Formula	Symmetry	lab value	Theory	Remark	Result
Pu2Br4F	R-3m	-	r2SCAN+U	-	R(450 nm) 16 %; R(550 nm) 14 %; R(633 nm) 13 %; R(650 nm) 13 %
Cu2Au2Zn7	C2/m	-	DFT-r2SCAN	-	DOS at E_F with SOC 0.20 per eV per atom
WFe4Pt5	P4/mmm	-	DFT-r2SCAN	-	ħω_p 4.80 eV; Fermi-surface rms average of v_F 4.68 ×10⁵ m/s; product of electrical resistivity ρ and carrier mean free path λ 10.9 ×10⁻¹⁶ Ω m²; lowest Drude plasma frequency 2.43 eV; largest principal value of ω_p 5.62 eV; best-axis ρλ 7.92 ×10⁻¹⁶ Ω m²
Hg5O4Br2	Ibam	-	DFT-r2SCAN	-	slope of E_g versus pressure -14.9 meV/GPa; calculated change in band gap per unit volumetric strain 0.77 eV; B 51.7 GPa
orthorhombic Ca6IrZn	Amm2, No. 38	-	DFT-r2SCAN	-	relative change in magnetic moment per unit volumetric strain, (dM/M)/(dV/V) -1.69; B 25.6 GPa
tetragonal Zr2Ni3IrSi4	P-4m2, No. 115	-	DFT-r2SCAN	-	calculated SOC-corrected band gap 0.00 eV
monoclinic HfAgAu4	C2/m, No. 12	-	DFT-r2SCAN	-	DOS at E_F with SOC 0.47 per eV per atom
MgNi2Cu3	P6/mmm	-	DFT-r2SCAN	-	shear modulus μ 65.3 GPa; Young's modulus E 169 GPa; Poisson's ratio 0.29; crystallographic density D_x 7.08 g cm⁻³; B 137 GPa; universal anisotropic index 0.15
SrCaCuZn	R3m	-	r2SCAN+rVV10	-	mean atoms-in-molecules (AIM) basin volume for Sr 29.8 Å³; mean atoms-in-molecules (AIM) basin volume for Ca 30.2 Å³; mean atoms-in-molecules (AIM) basin volume for Cu 28.9 Å³; mean atoms-in-molecules (AIM) basin volume for Zn 29.9 Å³
tetragonal Sr5BiAs2	I4/mcm, No. 140	-	r2SCAN+rVV10	-	slope of E_g versus pressure 23.6 meV/GPa; calculated change in band gap per unit volumetric strain -0.81 eV; calculated volume deformation potential of the minimum direct band gap -0.01 eV; relative change in magnetic moment per unit volumetric strain, (dM/M)/(dV/V) -0.05; B 34.3 GPa
trigonal Ti3MnGa2C2	P3m1, No. 156	-	DFT-r2SCAN	-	Ti 3d projected DOS at the Fermi level (states/eV per Ti atom) 0.89; Mn 3d projected DOS at the Fermi level (states/eV per Mn atom) 1.02; Ga 4s projected DOS at the Fermi level (states/eV per Ga atom) 0.021; Ga 4p projected DOS at the Fermi level (states/eV per Ga atom) 0.17; C 2p projected DOS at the Fermi level (states/eV per C atom) 0.14
triclinic Co2Sn13	P-1, No. 2	-	DFT-r2SCAN	-	bulk modulus K 54 GPa
rhombohedral Cs2CeW3O12	R-3m, No. 166	-	DFT-r2SCAN	-	electron mass m* in the basal (ab) plane 16 m₀; electron effective mass along c 6.1 m₀
YMg2Pd9	P4/mmm	-	DFT-r2SCAN	-	ε_2 at 3 eV excluding the intraband (Drude) term 12; ε_2 at 5 eV excluding the intraband (Drude) term 6.8
LiLuSiO4	Pnma	-	DFT-HSE06	-	calculated minimum direct energy gap 6.61 eV; calculated SOC-corrected band gap 6.61 eV; calculated direct band gap with SOC 6.61 eV
La3Cu4	Cmcm	-	DFT-r2SCAN	-	R(450 nm) 51 %; R(550 nm) 67 %; R(633 nm) 67 %; R(650 nm) 67 %
K3Co(CN)6	P21/c	-	DFT-r2SCAN	-	bulk modulus K 19 GPa
CaPdCu4	F-43m	-	DFT-r2SCAN	-	calculated VBM–CBM gap 0.00 eV
monoclinic Na3PaU2N6	C2/m, No. 12	-	r2SCAN shifted to the HSE06 gap	-	index of refraction at 589 nm for light polarized perpendicular to the ab-plane 2.14; n (E ∥ a, λ = 589 nm) 2.60; refractive index n along [010] at λ = 589 nm 2.60
B2 HoAu	-	-	DFT-r2SCAN	4f levels left out	calculated SOC-corrected band gap 0.00 eV
AuO	P21/c	-	r2SCAN+rVV10	-	effective mass of holes in the [10−1] direction 0.38 m₀; b-axis hole effective mass 0.68 m₀; hole mass 27° off the bc-plane normal 3.2 m₀
monoclinic Y2RhGa	P2_1/m, No. 11	-	DFT-r2SCAN	-	Fermi-level density of states 0.87 per eV per atom
monoclinic Ca2BiGaO6	P2_1/c, No. 14	-	r2SCAN shifted to the HSE06 gap	-	RI (long-wavelength limit) 2.14; high-frequency relative permittivity 4.58; n(589 nm) 2.26; birefringence in the long-wavelength limit 0.009; double refraction for 589 nm light 0.012; ν_d 9.8
rhombohedral Sc4Co2Ni	R-3m, No. 166	-	DFT-r2SCAN	-	Fermi-level density of states 0.55 per eV per atom
Cr6CN2	P-31m	-	DFT-r2SCAN	-	V_zz(N) -0.88 ×10²¹ V/m²; N quadrupolar asymmetry parameter η_Q 0.68; N NQCC (absolute value) 0.437 MHz; maximum nitrogen nuclear quadrupole resonance (NQR) frequency 0.402 MHz
ZnAl2Se2S2	Pm	-	DFT-r2SCAN	-	energy above hull (E_hull) 60 meV/atom; E_coh 3.84 eV atom⁻¹; crystallographic density D_x 3.51 g cm⁻³
triclinic C18H15Cl6NO5	P1, No. 1	-	r2SCAN+rVV10	-	bulk-to-shear modulus ratio 2.18; P-wave velocity V_P 3.42 km s⁻¹; transverse sound velocity 1.82 km s⁻¹; average elastic wave velocity v_m 2.04 km s⁻¹; T_D 270 K; minimum lattice contribution to the thermal conductivity 0.78 W/(m K)
tetragonal TiNbWZn	P4mm, No. 99	-	DFT-r2SCAN	-	Nb NQCC (absolute value) 32.8 MHz; maximum niobium nuclear quadrupole resonance (NQR) frequency 5.46 MHz; V_zz(W) 11.4 ×10²¹ V/m²; W quadrupolar asymmetry parameter η_Q 0.00; V_zz(Zn) -2.24 ×10²¹ V/m²; Zn quadrupolar asymmetry parameter η_Q 0.00
monoclinic La4GeP2S	P2/m, No. 10	-	r2SCAN+rVV10	-	mean Bader charge on lanthanum atoms 1.65 e; mean Bader charge on germanium atoms -1.70 e; mean Bader charge on phosphorus atoms -1.74 e; mean Bader charge on sulfur atoms -1.43 e
RbNi(SeO4)2	R-3	-	r2SCAN+U	-	energy separation to the next valence band of the same spin 0.15 eV
hexagonal Zr5CuPb3	P6_3/mcm, No. 193	-	DFT-r2SCAN	-	DOS at E_F with SOC 0.68 per eV per atom
tetragonal AlSb	P4_2/mnm, No. 136	AlSb (F-43m): hole mass = 0.39 m_e; AlSb (zincblende, F-43m): hole mass = 0.4 m_e (300 K)	r2SCAN+rVV10	-	ab-plane hole mass 0.36 m₀; m_h* along c 0.95 m₀